DFT results

PtNp(010) surface (#63) (d_slab = 15.4 Å) was studied in PET-OMat-S (machine-learned potential), where its surface energy equals 0.9 J/m^2. In2Pd4Ti3(10-10) surface (#164) (d_slab = 7.7 Å) was studied in MACE-MPA-0 (machine-learned potential), where its surface energy equals 1.4 J/m^2. ZnTe(100) surface (#136) (d_slab = 14.8 Å) was studied in DFT (r2SCAN), where its surface energy equals 0.2 J/m^2. As measured, ZnTe (F-43m) has a surface energy of 0.56 J/m² ((110) face, fracture energy, fracture experiments). AlCu2(001) surface (#141) (d_slab = 5.6 Å) was studied in EAM (force field), where its surface energy equals 1.4 J/m^2. γ-TeO2(100) surface (#19) (d_slab = 6.4 Å) was studied in DFT (r2SCAN), where its surface energy equals 0.6 J/m^2. NbTi(110) surface (#221) (d_slab = 13.7 Å) was studied in DFT (LDA) (remark: doubtful: it includes the strain energy of another functional's geometry), where its surface energy equals 2.2 J/m^2. Within PET-MAD-S 1.6 (machine-learned potential), Sc2Te(100) surface (#12) (d_slab = 15.0 Å) is found to have a surface energy of 0.6 J/m^2. Within DFT (LDA), the (110) surface of Ti2Ni (I4/mmm) (12.6 Å film) (remark: doubtful: it includes the strain energy of another functional's geometry) is found to have a surface energy of 2.3 J/m^2. AuSr2N(11-20) surface (#166) (d_slab = 5.7 Å) was studied in DFT (r2SCAN), where its surface energy equals 0.8 J/m^2. The (110) surface of ReGaSi (P4/nmm) (6.7 Å film) was studied in DFT (r2SCAN), where its surface energy equals 2.1 J/m^2. Within hybrid DFT (HSE06), Co3MoW2(110) surface (#25) (d_slab = 8.5 Å) (remark: doubtful: it includes the strain energy of another functional's geometry) is found to have a surface energy of 2.8 J/m^2. Within PET-MAD-S 1.6 (machine-learned potential), RuWB4(11-20) surface (#187) (d_slab = 7.3 Å) is found to have a surface energy of 3.5 J/m^2. Within DFT-PBEsol, InRhY(10-10) surface (#189) (d_slab = 6.4 Å) is found to have a surface energy of 1.4 J/m^2. Within PET-MAD-S 1.6 (machine-learned potential), the (110) surface of SrPS4 (P-1) (10.8 Å film) is found to have a surface energy of 0.1 J/m^2. Within hybrid DFT (HSE06), SnGa2Ca(001) surface (#62) (d_slab = 11.3 Å) (remark: doubtful: it includes the strain energy of another functional's geometry) is found to have a surface energy of 0.5 J/m^2. The (10-11) surface of Y2Se3 (R-3c) (11.7 Å film) was studied in DFT-PBEsol, where its surface energy equals 0.8 J/m^2. Within r²SCAN+rVV10, Al2Co2Ti(110) surface (#107) (d_slab = 11.9 Å) (remark: doubtful: it includes the strain energy of another functional's geometry) is found to have a surface energy of 2.4 J/m^2. Within hybrid DFT (HSE06), Co2SrGeN(100) surface (#63) (d_slab = 7.8 Å) (remark: doubtful: it includes the strain energy of another functional's geometry) is found to have a surface energy of 1.4 J/m^2. Within DFT (r2SCAN), the (10-10) surface of TiTa6Nb2 (P-3m1) (8.0 Å film) is found to have a surface energy of 2.7 J/m^2. SnNb2Ti(110) surface (#216) (d_slab = 7.0 Å) was studied in DFT-PBEsol, where its surface energy equals 1.9 J/m^2. The (110) surface of MoPd2 (Cmcm) (8.3 Å film) was studied in DFT-PBEsol, where its surface energy equals 3.0 J/m^2. La3NPSb(001) surface (#11) (d_slab = 9.2 Å) was studied in AM05 (remark: doubtful: it includes the strain energy of another functional's geometry), where its surface energy equals 0.7 J/m^2. Within PET-OMAD-S (machine-learned potential), In4PdPt2(10-11) surface (#166) (d_slab = 7.2 Å) is found to have a surface energy of 0.8 J/m^2. Ni3La2(110) surface (#64) (d_slab = 4.4 Å) was studied in vdW-DF (remark: doubtful: it includes the strain energy of another functional's geometry), where its surface energy equals 0.9 J/m^2.